Simulation summary

bare (010)-oriented β-Ga2O3 surface, surface O atom (bonded to 2 Ga, and to Ga of the adsorbate; 0.4 Å above the adsorbate-free surface's top heavy atom) beside reacted GaEt3 (split into C4H10Ga (on O) and C2H5 (on Ga)), adsorption density 0.73 nm⁻² by HSE06 ΔSCF on r2SCAN+rVV10 geometries (remark: its lab check passed, but had no case like this; the surface is metastable, as it has a lower form; other products may be lower) -> E_B(O 1s) (adsorbate-free surface E_vac = 0, calibrated to one experimental line) 537.18 eV, O 1s core-level shift with respect to the substrate line 0.89 eV
amorphous HfAl2O5, one Kr atom, at one cell's bottleneck, in a ring of 4 Al, 2 Hf and 6 O atoms, centred 1.14 Å from the nearest atom of the undisturbed glass, closest contact Kr to O 2.47 Å, at the transition state by r2SCAN+rVV10 (remark: a learned potential made the glass; bonds of the glass change; one of the path's saddles is unconfirmed, so the barrier may be too low; a lower path may be missing) -> ω_harm of the guest (highest mode, fixed host) 250 cm^-1, 2nd highest harmonic frequency of the guest (host atoms fixed) 170 cm^-1